First-principles data

formula & case & theory & remark & shortest bond length Si-O [Å] & longest bond length Si-O [Å] & bond length Si-N (to the adsorbate) [Å] \\
\hline
dehydrated a-SiO2 (strained, exposed Si sites, 1.4 free OH nm⁻²) & surface Si atom (bonded to 4 O, and to N of the adsorbate; 1.5 Å below the adsorbate-free surface's top heavy atom) beside intact adsorbed benzotriazole, coverage = 0.69/nm2 & r2SCAN+rVV10 & one small patch, and a learned potential made the glass; the surface is metastable, as it has a lower form & 1.69 & 1.74 & 1.89 \\